r²SCAN run on DyNi12B6 (space group R-3m) finished: number of electrons in occupied 5d states per Dy atom = 2.0, barycentre of the filled part of the Dy 5d band referenced to the Fermi energy = -3.23 eV, number of electrons in occupied 3d states per Ni atom = 8.8, barycentre of the filled part of the Ni 3d band referenced to the Fermi energy = -2.53 eV, number of electrons in occupied 2p states per B atom = 2.7, barycentre of the filled part of the B 2p band referenced to the Fermi energy = -4.72 eV
r²SCAN run on Zr2TiAuC (space group P4/mmm) finished: number of electrons in occupied 2p states per C atom = 3.4, barycentre of the filled part of the C 2p band referenced to the Fermi energy = -3.45 eV
r²SCAN run on CuZnSe2 (space group P3m1) finished: number of electrons in occupied 3d states per Cu atom = 9.6, barycentre of the filled part of the Cu 3d band referenced to the Fermi energy = -2.28 eV, number of electrons in occupied 3d states per Zn atom = 10, barycentre of the filled part of the Zn 3d band referenced to the Fermi energy = -6.52 eV, number of electrons in occupied 4p states per Se atom = 5.0, barycentre of the filled part of the Se 4p band referenced to the Fermi energy = -2.74 eV
r²SCAN run on Hf4AlBi2 (space group I4/mcm) finished: number of electrons in occupied 6p states per Bi atom = 3.5, barycentre of the filled part of the Bi 6p band referenced to the Fermi energy = -3.02 eV
r²SCAN run on WIr3 (space group Pmmn) finished: number of electrons in occupied 5d states per W atom = 4.9, barycentre of the filled part of the W 5d band referenced to the Fermi energy = -3.89 eV, number of electrons in occupied 5d states per Ir atom = 7.8, barycentre of the filled part of the Ir 5d band referenced to the Fermi energy = -4.08 eV
r2SCAN+rVV10 run on PtIrTe4 (space group P2/m) finished: number of electrons in occupied 5d states per Pt atom = 8.9, barycentre of the filled part of the Pt 5d band referenced to the Fermi energy = -3.94 eV, number of electrons in occupied 5d states per Ir atom = 8.1, barycentre of the filled part of the Ir 5d band referenced to the Fermi energy = -2.82 eV, number of electrons in occupied 5s states per Te atom = 1.9, barycentre of the filled part of the Te 5s band referenced to the Fermi energy = -11.66 eV
r²SCAN run on SrCoZn (space group Imma) finished: number of electrons in occupied 3d states per Co atom = 7.9, barycentre of the filled part of the Co 3d band referenced to the Fermi energy = -1.84 eV, number of electrons in occupied 3d states per Zn atom = 10, barycentre of the filled part of the Zn 3d band referenced to the Fermi energy = -7.29 eV
r2SCAN+rVV10 run on K6Si2OS6 (space group P21/c) finished: number of electrons in occupied 3p states per K atom = 6.0, band center ε_3p − E_VBM of occupied K states = -12.87 eV, number of electrons in occupied 3p states per Si atom = 1.8, band center ε_3p − E_VBM of occupied Si states = -5.85 eV, number of electrons in occupied 2p states per O atom = 5.1, band center ε_2p − E_VBM of occupied O states = -4.39 eV
r²SCAN run on ScMgPtAg (space group F-43m) finished: number of electrons in occupied 3d states per Sc atom = 1.9, barycentre of the filled part of the Sc 3d band referenced to the Fermi energy = -2.41 eV, number of electrons in occupied 5d states per Pt atom = 9.2, barycentre of the filled part of the Pt 5d band referenced to the Fermi energy = -3.39 eV, number of electrons in occupied 4d states per Ag atom = 9.8, barycentre of the filled part of the Ag 4d band referenced to the Fermi energy = -5.56 eV
r²SCAN run on AuZnGa2 (space group P21/m) finished: number of electrons in occupied 5d states per Au atom = 9.5, barycentre of the filled part of the Au 5d band referenced to the Fermi energy = -5.79 eV, number of electrons in occupied 3d states per Zn atom = 10, barycentre of the filled part of the Zn 3d band referenced to the Fermi energy = -7.66 eV, number of electrons in occupied 4s states per Ga atom = 1.3, barycentre of the filled part of the Ga 4s band referenced to the Fermi energy = -6.56 eV
r2SCAN+rVV10 run on rhombohedral Ir3Te8 finished: number of electrons in occupied 5d states per Ir atom = 8.0, barycentre of the filled part of the Ir 5d band referenced to the Fermi energy = -3.56 eV, number of electrons in occupied 5s states per Te atom = 1.9, barycentre of the filled part of the Te 5s band referenced to the Fermi energy = -12.31 eV, number of electrons in occupied 5p states per Te atom = 4.0, barycentre of the filled part of the Te 5p band referenced to the Fermi energy = -4.25 eV
r²SCAN run on La2Pt4Zn3Ge (space group P-4m2) finished: number of electrons in occupied 5d states per La atom = 2.2, barycentre of the filled part of the La 5d band referenced to the Fermi energy = -2.89 eV, number of electrons in occupied 4f states per La atom = 0.2, barycentre of the filled part of the La 4f band referenced to the Fermi energy = -2.17 eV, number of electrons in occupied 5d states per Pt atom = 9.2, barycentre of the filled part of the Pt 5d band referenced to the Fermi energy = -3.37 eV
r²SCAN run on Y2HfCu4Ge4 (space group Immm) finished: number of electrons in occupied 4d states per Y atom = 2.3, barycentre of the filled part of the Y 4d band referenced to the Fermi energy = -3.10 eV, number of electrons in occupied 5d states per Hf atom = 3.0, barycentre of the filled part of the Hf 5d band referenced to the Fermi energy = -2.65 eV, number of electrons in occupied 3d states per Cu atom = 9.7, barycentre of the filled part of the Cu 3d band referenced to the Fermi energy = -3.66 eV
r²SCAN run on Tb3Co11B4 (space group P6/mmm) finished: number of electrons in occupied 5d states per Tb atom = 2.4, barycentre of the filled part of the Tb 5d band referenced to the Fermi energy = -2.88 eV, number of electrons in occupied 3d states per Co atom = 7.8, barycentre of the filled part of the Co 3d band referenced to the Fermi energy = -2.46 eV, number of electrons in occupied 2p states per B atom = 2.7, barycentre of the filled part of the B 2p band referenced to the Fermi energy = -4.04 eV
r²SCAN run on CaLa2Sn9 (space group P4/mmm) finished: number of electrons in occupied 5p states per Sn atom = 2.5, barycentre of the filled part of the Sn 5p band referenced to the Fermi energy = -2.84 eV
r2SCAN+rVV10 run on Y3ZrSb4 (space group P2/c) finished: number of electrons in occupied 4d states per Y atom = 2.1, number of electrons in occupied 4d states per Zr atom = 2.9, barycentre of the filled part of the Zr 4d band referenced to the Fermi energy = -2.76 eV, number of electrons in occupied 5s states per Sb atom = 1.5, barycentre of the filled part of the Sb 5s band referenced to the Fermi energy = -9.72 eV, number of electrons in occupied 5p states per Sb atom = 3.9
r²SCAN run on CsAuC2 (space group P4/mmm) finished: number of electrons in occupied 5p states per Cs atom = 6.0, band center ε_5p − E_VBM of occupied Cs states = -7.69 eV, number of electrons in occupied 5d states per Au atom = 9.5, band center ε_5d − E_VBM of occupied Au states = -2.90 eV, number of electrons in occupied 2p states per C atom = 3.3, band center ε_2p − E_VBM of occupied C states = -2.92 eV
r²SCAN run on TiNi10B3 (space group Fm-3m) finished: number of electrons in occupied 3d states per Ti atom = 2.8, barycentre of the filled part of the Ti 3d band referenced to the Fermi energy = -2.81 eV, number of electrons in occupied 3d states per Ni atom = 8.8, barycentre of the filled part of the Ni 3d band referenced to the Fermi energy = -2.28 eV, number of electrons in occupied 2p states per B atom = 2.8, barycentre of the filled part of the B 2p band referenced to the Fermi energy = -4.79 eV
r²SCAN run on Y3HfIr4 (space group P4/mmm) finished: number of electrons in occupied 4d states per Y atom = 2.1, barycentre of the filled part of the Y 4d band referenced to the Fermi energy = -2.90 eV, number of electrons in occupied 5d states per Hf atom = 2.9, barycentre of the filled part of the Hf 5d band referenced to the Fermi energy = -3.71 eV, number of electrons in occupied 5d states per Ir atom = 8.1, barycentre of the filled part of the Ir 5d band referenced to the Fermi energy = -2.82 eV
r2SCAN+rVV10 run on C14H14Cl2N2O4 (space group P21) finished: number of electrons in occupied 2p states per N atom = 3.7, band center ε_2p − E_VBM of occupied N states = -5.71 eV, number of electrons in occupied 3p states per Cl atom = 5.1, band center ε_3p − E_VBM of occupied Cl states = -2.75 eV
r²SCAN run on V2WMn3 (space group P4/mmm) finished: number of electrons in occupied 3d states per V atom = 3.9, barycentre of the filled part of the V 3d band referenced to the Fermi energy = -2.07 eV, number of electrons in occupied 5d states per W atom = 5.1, barycentre of the filled part of the W 5d band referenced to the Fermi energy = -2.79 eV, number of electrons in occupied 3d states per Mn atom = 5.8, barycentre of the filled part of the Mn 3d band referenced to the Fermi energy = -2.47 eV
r²SCAN run on BaCaGa2 (space group Cmcm) finished: number of electrons in occupied 5p states per Ba atom = 6.0, barycentre of the filled part of the Ba 5p band referenced to the Fermi energy = -14.23 eV, number of electrons in occupied 4s states per Ga atom = 1.1, barycentre of the filled part of the Ga 4s band referenced to the Fermi energy = -6.67 eV, number of electrons in occupied 4p states per Ga atom = 2.8, barycentre of the filled part of the Ga 4p band referenced to the Fermi energy = -2.34 eV
r²SCAN run on Sr2CuInO3S (space group P4/nmm) finished: number of electrons in occupied 2p states per O atom = 5.2, band center ε_2p − E_VBM of occupied O states = -3.15 eV, number of electrons in occupied 3p states per S atom = 5.1, band center ε_3p − E_VBM of occupied S states = -3.67 eV
r²SCAN run on Ni4Sn3Sb9 (space group Cm) finished: number of electrons in occupied 3d states per Ni atom = 8.9, barycentre of the filled part of the Ni 3d band referenced to the Fermi energy = -2.60 eV, number of electrons in occupied 5s states per Sn atom = 1.6, barycentre of the filled part of the Sn 5s band referenced to the Fermi energy = -7.09 eV, number of electrons in occupied 5p states per Sn atom = 2.6, barycentre of the filled part of the Sn 5p band referenced to the Fermi energy = -2.99 eV
r2SCAN+U run on K3MgTi7O16 (space group P1) finished: number of electrons in occupied 3p states per K atom = 6.0, band center ε_3p − E_VBM of occupied K states = -14.49 eV, number of electrons in occupied 3d states per Ti atom = 2.0, band center ε_3d − E_VBM of occupied Ti states = -5.63 eV, number of electrons in occupied 2p states per O atom = 5.0, band center ε_2p − E_VBM of occupied O states = -5.01 eV
r2SCAN+rVV10 run on Ca4S3Cl2 (space group C2/m) finished: number of electrons in occupied 3p states per S atom = 5.4, band center ε_3p − E_VBM of occupied S states = -0.98 eV, number of electrons in occupied 3p states per Cl atom = 5.8, band center ε_3p − E_VBM of occupied Cl states = -3.19 eV
r2SCAN+U run on LiCrV2O7 (space group C2) finished: number of electrons in occupied 3d states per Cr atom = 4.0, band center ε_3d − E_VBM of occupied Cr states = -2.44 eV, number of electrons in occupied 3d states per V atom = 2.9, band center ε_3d − E_VBM of occupied V states = -4.33 eV, number of electrons in occupied 2p states per O atom = 4.8, band center ε_2p − E_VBM of occupied O states = -3.38 eV
r²SCAN run on RhPt4In (space group C2/m) finished: number of electrons in occupied 5p states per In atom = 2.2, barycentre of the filled part of the In 5p band referenced to the Fermi energy = -4.52 eV
r2SCAN+rVV10 run on BaPd2Bi2 (space group P21/m) finished: number of electrons in occupied 5p states per Ba atom = 6.0, barycentre of the filled part of the Ba 5p band referenced to the Fermi energy = -13.68 eV, number of electrons in occupied 4d states per Pd atom = 9.4, barycentre of the filled part of the Pd 4d band referenced to the Fermi energy = -2.95 eV, number of electrons in occupied 6s states per Bi atom = 1.8, barycentre of the filled part of the Bi 6s band referenced to the Fermi energy = -11.10 eV
r²SCAN run on Cu5Au2Zn5 (space group C2/m) finished: number of electrons in occupied 3d states per Cu atom = 9.8, barycentre of the filled part of the Cu 3d band referenced to the Fermi energy = -3.14 eV, number of electrons in occupied 5d states per Au atom = 9.8, barycentre of the filled part of the Au 5d band referenced to the Fermi energy = -5.40 eV, number of electrons in occupied 3d states per Zn atom = 10, barycentre of the filled part of the Zn 3d band referenced to the Fermi energy = -7.80 eV
r2SCAN+rVV10 run on RbAuSe3 (space group C2/c) finished: number of electrons in occupied 4p states per Rb atom = 6.0, band center ε_4p − E_VBM of occupied Rb states = -10.75 eV, number of electrons in occupied 5d states per Au atom = 9.6, band center ε_5d − E_VBM of occupied Au states = -3.33 eV, number of electrons in occupied 4p states per Se atom = 4.4, band center ε_4p − E_VBM of occupied Se states = -2.68 eV
r²SCAN run on Ag3AsS3 (space group R3c) finished: number of electrons in occupied 4d states per Ag atom = 9.8, band center ε_4d − E_VBM of occupied Ag states = -3.92 eV, number of electrons in occupied 4s states per As atom = 1.8, band center ε_4s − E_VBM of occupied As states = -11.12 eV, number of electrons in occupied 4p states per As atom = 2.8, number of electrons in occupied 3p states per S atom = 4.7